| crystal | symmetry | system | method | result |
|---|---|---|---|---|
| trigonal Ag2MgSrSi2 | P-3m1, trigonal | - | PBEsol | lowest zone-centre optic mode frequency (negative when imaginary) 73.36 1/cm; ab-plane electron-phonon resistivity at 300 K 16.77 uOhm cm; phonon contribution to the c-axis resistivity at 300 K 30.04 uOhm cm; electron-phonon interaction constant lambda 0.392; electronic MFP λe (T = 300 K) 8.534 nm |
| tetragonal ZnCuAgSiSe4 | I-4, tetragonal | +1% biaxial strain in the (100) plane | HSE06 | calculated minimum direct band gap 1.412 eV; total energy per atom referenced to zero strain 0.985 meV per atom; average in-plane normal stress (+ tensile, − compressive) 0.677 GPa |